Computed values

We ran LAK with a full core hole on r2SCAN geometries on the mean spectrum of 8 random O atoms in amorphous oxide with a metal composition of In:Ga:Zn = 1:2:1 (quenched structure 7, no defects, broadening of 1 eV, energy axis shifted so the ZnO peak matches experiment) (remark: such values missed their lab check; a learned potential made the glass) and found that its oxygen K-edge XAS onset (0.25 Mb cross-section threshold) is 532.28 eV, its centre of gravity of the oxygen K-edge X-ray absorption spectrum over 528–548 eV is 538.62 eV, its oxygen K-edge absorption peak energy (1st of 2 peaks) is 534.3 eV and its energy of the 2nd of 2 maxima in the oxygen K-edge X-ray absorption spectrum is 537.6 eV.
We ran r2SCAN+rVV10 on a 4-atom Re cluster on hydroxylated α-Al2O3(0001), with 15.3 bridging OH per nm² (lowest heaped or upright form) and found that its r_min(Re-Re) within the cluster is 2.25 Å, its min. distance to a surface oxygen atom is 2.17 Å, its net Bader charge of the cluster is -0.01 e, its net Hirshfeld spin moment of the cluster is 2.0 Bohr magnetons and its adhesion energy relative to the free cluster frozen in its supported geometry (positive = bound) is 2.87 eV.
We ran r2SCAN on an In atom (bonded to 7 O; 3.79 Å from the defect) at an O vacancy holding two H (charge 0; as two H on metals; the missing O was bonded to 2 In and 2 Ga; nearest metals In at 1.9 Å, Ga at 2.1 Å, In at 2.1 Å, Ga at 2.9 Å and Ga at 3.4 Å) in amorphous In-Ga oxide (In:Ga = 2:1) (remark: such values missed their lab check, which had only other elements; a learned potential made the glass; includes a lasting rearrangement of the glass) and found that its ¹¹⁵In NMR quadrupolar coupling parameter C_Q is -204 MHz and its asymmetry parameter of the nuclear quadrupole interaction is 0.28.
We ran rev-vdW-DF2 on the step N2H4* → NH2NH* + H* on hfac-precovered Ir(111) (1.9 hfac/nm²) (1.61 nm² cell, hfac: hexafluoroacetylacetonate) (remark: the barrier may be too high, as the path starts above the reactants' lowest state) and found that its N-H bond length in the transition state (breaking bond) is 1.56 Å, its magnitude of the TS imaginary frequency with the slab atoms held fixed is 887 cm⁻¹, its net adsorbate charge at the transition state from Bader analysis is 0.13 e and its ZPE difference between transition state and initial state is -0.23 eV.
When the elementary step CH3CHCH2* → CH3CCH2* + H* on the Al/Cu-terminated θ-CuAl2(101) surface is calculated with rev-vdW-DF2 (remark: this method missed its lab check), the forward activation barrier from the adsorbed reactant is 1.12 eV and the ETS relative to the gas-phase reactant is 0.71 eV.
We ran PW6B95-D3(BJ)//ωB97X-D3(BJ) on the post-reaction complex for the gas-phase ligand metathesis SiBr3CH3 + Al(CH3)3 → SiBr2(CH3)2 + Al(CH3)2Br (spin-zero state) (remark: not checked against measurements) and found that its enthalpy change from the free reactants at 298 K is -139.8 kJ/mol.
When Cd diffusion by exchange with a vacancy in HfN (Fm-3m) (replacing hafnium, with a hafnium-site vacancy as its partner) is calculated with optB86b-vdW on r2SCAN geometries (remark: the same calculation in r2SCAN missed its lab check), the extrinsic diffusion activation energy (fixed vacancy concentration) is 4.25 eV.
When a Fe-for-Si substitution in zinc-blende Si0.5Ge0.5 (ordered alloy, near-C3v defect with charge q = 0 and electron spin S = 2) is calculated with HSE06, the total spin population on the Fe atoms is 3.73 electrons, the total spin population on the Ge atoms is 0.13 electrons and the total spin population on the Si atoms is 0.13 electrons.